Calculated properties

## PdCd3 (space group Pm-3m), +1.5% uniaxial strain along [001]
PW91 results
DOS within ~0.2 eV of E_F: 0.320 states/eV per atom
average Fermi velocity: 11.70 10⁵ m/s
ΔE vs. the undeformed cell: 0.429 meV/atom
uniaxial stress σ (positive in tension): 0.416 GPa

## FeCo2CSn (space group P4/mmm, no. 123), +1.12% shear strain between [001] and [110]
PBE results
DOS within ~0.2 eV of E_F: 0.682 states/eV per atom
spin polarisation in the vicinity of the Fermi level: 5.15 %
maximum local spin moment: 1.302 μB
ΔE vs. the undeformed cell: 0.345 meV/atom
shear stress component: 0.786 GPa

## molybdenum monocarbide (space group P63/mmc, no. 194), at 10 GPa
r2SCAN results
DOS within ~0.2 eV of E_F: 0.359 states/eV per atom

## BiRuO3 (space group R3c, no. 161), at 5 GPa
WC results
DOS within ~0.2 eV of E_F: 0.560 states/eV per atom

## 4H-gold
PBE results
DOS within ~0.2 eV of E_F: 0.297 states/eV per atom

## NaCl-type cadmium(II) selenide
PBE results
remark: doubtful
DOS within ~0.2 eV of E_F: 0.181 states/eV per atom

## tungsten(IV) telluride, nanosheet
PBEsol results
DOS within ~0.2 eV of E_F: 0.168 states/eV per atom

## SrVP2 (space group I4/mmm, no. 139)
PBE results
DOS within ~0.2 eV of E_F: 0.566 states/eV per atom

## CoAg (space group P3m1), -1.5% biaxial strain in the (0001) plane, other dimensions held
optB88-vdW results
DOS within ~0.2 eV of E_F: 0.602 states/eV per atom
average Fermi velocity: 4.625 10⁵ m/s
spin polarisation in the vicinity of the Fermi level: -50.01 %
maximum local spin moment: 1.647 μB

## Mn2FeNi (space group P2/m, no. 10), +0.8% biaxial strain in the (001) plane
PBE results
remark: doubtful
DOS within ~0.2 eV of E_F: 1.004 states/eV per atom
average Fermi velocity: 2.680 10⁵ m/s
spin polarisation in the vicinity of the Fermi level: 17.95 %
maximum local spin moment: 2.241 μB
ΔE vs. the undeformed cell: 1.604 meV/atom
mean in-plane stress σ_∥ (positive = tensile): 2.942 GPa

## W3MoCrN5 (space group P3m1), -0.5% uniaxial strain along [0001]
PBEsol results
DOS within ~0.2 eV of E_F: 0.632 states/eV per atom
spin polarisation in the vicinity of the Fermi level: 15.00 %
ΔE vs. the undeformed cell: 0.544 meV/atom
uniaxial stress σ (positive in tension): -3.201 GPa

## Pt3Pd2Ni2 (space group R3m, no. 160)
PW91 results
DOS within ~0.2 eV of E_F: 1.662 states/eV per atom
spin polarisation in the vicinity of the Fermi level: -48.42 %
maximum local spin moment: 0.858 μB

## TaWS4, sheet, +3% biaxial strain in its plane
r2SCAN results
DOS within ~0.2 eV of E_F: 0.339 states/eV per atom

## ZnCNi3 (space group Pm-3m, no. 221), on the lattice of MgCNi3
LDA results
DOS within ~0.2 eV of E_F: 0.831 states/eV per atom
maximum local spin moment: 0.000 μB

## CrSSe (space group P2/m, no. 10)
rev-vdW-DF2 results
remark: doubtful
DOS within ~0.2 eV of E_F: 0.596 states/eV per atom

## Ga3PAsSb (space group P3m1, no. 156)
PBEsol results
DOS within ~0.2 eV of E_F: 0.030 states/eV per atom